Computed values

amorphous InGaZnO4 (cooled at 3 K/ps), O atom (bonded to 2 In and 2 Ga; 2.84 Å from the defect) at an O vacancy with one H 2.9 Å away (charge -1; as H on metal; the missing O was bonded to 3 In; the metals nearest to the vacant site are In at 1.9 Å, In at 1.9 Å, In at 2.0 Å, Zn at 2.9 Å and Ga at 3.5 Å) / HSE06 on r²SCAN geometries (remark: such values missed their lab check; a learned potential made the glass; metals trap two of the electrons, and in HSE06 such forms are almost never as stable as charge +1; includes a lasting rearrangement of the glass) / ¹⁷O quadrupole coupling C_Q (eQV_zz/h): -3.91 MHz